Simulation summary

formula; space group; case; functional; remark; result
InGaZnO4; P2/m; Ga on Zn's site next to interstitial O, Ga and Zn ordered in rows, charge 0, spin 1/2, about C1 symmetry, nucleus: In with 6 O at 2.15 to 2.23 Å, 3.49 Å from the atom with the most spin; DD-PBE0 on HSE06 geometries; this charge is never the stable one; "CQ(¹¹⁵In) 147 MHz; atomic spin population (Voronoi partitioning) 0.000 electrons"
bixbyite indium oxide; -; F_O–Fᵢ pair, charge +1, spin 1/2, about C1 symmetry, nucleus: In with 6 O at 2.09 to 2.22 Å, 2.09 Å from the atom with the most spin; DD-PBE0 on HSE06 geometries; -; "CQ(¹¹⁵In) 197 MHz; atomic spin population (Voronoi partitioning) -0.008 electrons"
4H-SiC; P63mc; In on Si's site, 4H polytype, charge 0, spin 1/2, on the hexagonal site of Si, about C1 symmetry, nucleus: In with 4 C at 2.10 to 2.18 Å, part of the defect, 2.18 Å from the atom with the most spin; PBEsol on HSE06 geometries; -; "CQ(¹¹⁵In) 225 MHz; atomic spin population (Voronoi partitioning) 0.036 electrons"
m-hafnium oxide; -; In_Hf–Va_O pair, charge +2, spin 1/2, on the O site with 3 Hf at a mean 2.08 Å, about C1 symmetry, nucleus: In with 6 O at 2.09 to 2.22 Å, part of the defect, 2.2 Å from the atom with the most spin; r2SCAN on HSE06 geometries; the sign means little, as η is near 1; CQ(¹¹⁵In) -194 MHz